## PdPtSb2 in P-3m1, neutral Pd-on-Sb antisite, 36-atom cell
DFT-PBEsol results
DOS near EF (about ±0.4 eV): 0.503 states/eV per atom